Q: What does DFT (LDA) give for Al3NiCo2 (C2/m) (-4.5% biaxial strain in the (001) plane)?
A: The average volume per atom is 10.9 Å³/atom.